Simulation summary

Task: estimate the hybrid DFT (HSE06) result for a gallium–magnesium defect pair (Ga_Al–Mg_Al) in theta-alumina (charge +1, spin 1, on the Al site with 4 O at a mean 1.77 Å and the Al site with 6 O at a mean 1.93 Å, about C1 symmetry, nucleus: Ga with 4 O at 1.81 to 1.85 Å, part of the defect, 4.24 Å from the atom with the most spin) (remark: the isotropic part lacks core polarization).
Answer: gallium-69 contact hyperfine constant -1.48 MHz and axial hyperfine coupling constant b of ⁶⁹Ga (with A∥ = a + 2b) 0.14 MHz

Q: What does HSE06-D3(BJ) give for the band of the N-H stretch of weakly hydrogen-bonded NH bonded to three Al (one mode per cell) at the reacting site before the step O-H* + HfCl4 → O-HfCl3* + HCl on AlN(10-10) slab with a single H adsorbed on every top-layer N and a single OH on every top-layer Al (0.9 nm² cell)?
A: The harmonic frequency ω is 3394 cm-1.

Task: estimate the r²SCAN+rVV10 result for a regular O site near the amorphous Al2O3/SnO(001) interface (6.1 Å into the amorphous Al2O3 from interface 2, total charge +1, reaction: O-H → H on another O, sought towards the channel's middle) (remark: one path at one site in one model; not checked against measurements).
Answer: ΔE‡ (forward) 0.21 eV, reverse barrier 0.93 eV and ΔE_rxn -0.73 eV

Task: estimate the RPBE//rev-vdW-DF2 result for the reaction CoCp(CO)2* → CoCp(CO)* + CO* on Co/Si-terminated CoSi(100) precovered with 20.5 Co per nm² (1.56 nm² cell) (remark: may include the slab's own magnetism; no saddle was found on the path).
Answer: peak energy of the proposed reaction pathway with respect to the gaseous reactant -0.69 eV

Q: What does optB88-vdW//rev-vdW-DF2 give for a TaI5 adsorbate on Al-terminated Al3Ta(110) bearing 17.2 H atoms nm⁻² (1.4 nm² cell) (remark: the same calculation in rev-vdW-DF2 missed its lab check on clean surfaces; the surface itself rearranges; it may split as it lands; the search may have missed a lower arrangement of the layer; may include a further rebuilding of the surface)?
A: The adsorption energy, with more negative values meaning stronger binding is -2.03 eV.

Task: estimate the B3LYP-D4/C-PCM result for the second transition state in the aqueous cleavage of the Sc-N bond of ScF2(H2O)-NHSc(OH)2(H2O) (a cluster model of ScN) by HF (3 further explicit waters, etchant at 1 mol/L, a path on which the metal first binds the new group; at this point: Sc-N breaks and H transfer).
Answer: Sc–N distance to the leaving group 2.867 Å and imag. freq. (abs. value) 165 cm-1

Q: What does DFT-LDA give for a charge-neutral 180° DW in monolayer NbOI2-type TiOBr2 (started between two chains, two walls per 4 cells) (remark: not checked against measurements; the wall may be at a saddle, and functionals differ widely)?
A: The σ_DW (negative if stripe domains are more stable) is 0.44 meV/Å, the domain wall thickness from the maximum gradient between adjacent rows is 3.6 Å and the maximum polar displacement within a domain as a fraction of the single-domain value is 1.

Q: What does RPBE//rev-vdW-DF2 give for Mo(PF3)5(ads) on I-precovered Mo(110) with an I areal density of 3.4 × 10^14 cm⁻² (1.75 nm² cell) (remark: the same calculation in rev-vdW-DF2 missed its lab check on clean surfaces; an adsorbed state may be short-lived)?
A: The energy of formation from Mo(s), HF(g), PH3(g) and H2(g) is -4.53 eV.

Task: estimate the DD-r²SCAN result for a germanium–nitrogen defect pair (Ge_La–N_O) in hexagonal lanthanum oxide (in its lowest form at each charge) (remark: not checked against measurements).
Answer: charge-state transition level (+2/0) referenced to the VBM 2.42 eV, rate of change with pressure of E_T − E_V for the (+2/0) level -3 meV/GPa and d[E_C − ε(+2/0)]/dP 6 meV/GPa

Q: What does RPBE//r²SCAN+rVV10 give for the removal of one surface atom as SiF4(g) on (2×1) Si(100) with Br on every dimer atom, one each, after 6.8 nm⁻² of the Br is displaced by F (1.18 nm² cell) (remark: not checked against measurements; an upper bound)?
A: The lowest-energy removal cost among the sites examined, any ligands taken off the surface is 3.32 eV.

Task: estimate the LAK on r²SCAN geometries result for an O atom (bonded to 2 In and 2 Zn at 1.94 to 2.30 Å) in amorphous In-Zn oxide (In:Zn = 1:1) (defect-free, quenched sample 6) (remark: such values missed their lab check; a learned potential made the glass).
Answer: C_Q(¹⁷O) 1.50 MHz

Q: What does r²SCAN ΔSCF on r²SCAN+rVV10 geometries give for a Hf atom (in C6H17HfN2O; bonded to 2 N and O, and to 2 O of the surface) of the adsorbed product of the step O-Hf(NEtMe)3* + H2O → O-Hf(NEtMe)2(OH)* + HNEtMe (earlier: Hf(NEtMe)4 binds at O-H and loses NEtMe as HNEtMe) on OH-terminated m-ZrO2(-111) (4.5 bridging OH nm⁻²) (coverage 0.75 per nm²) (remark: its lab check passed, but had no case like this; its calibration, in a metal, may not carry over; the product may have lower forms; less sure for a transition metal in a compound)?
A: The Hf 4f7/2 binding energy (referenced to the vacuum level of the adsorbate-free surface, calibrated to one measured line) is 20.33 eV.